Computed values

crystal	symmetry	method	calculated band gap [eV]
Ag2Cl9HgRb3	P-3m1	HSE	0.00